Compound	Space group	System	Method	Remark	Direct multiphonon capture cross-section at 300 K (hole capture at charge -2) [cm²]
IGZO	P2/m	pair made of an Al dopant on a Zn site and a vacancy on the In sublattice, with its cations ordered, on the In site with 6 O neighbours at a mean 2.19 Å, net spin 1 μB at charge -1 and 0 μB at charge -2	DD-r2SCAN + one-dimensional multiphonon theory with HSE06 coupling	from an extrapolated curve; such values missed their lab check badly, and real capture can be far faster	3.5e-15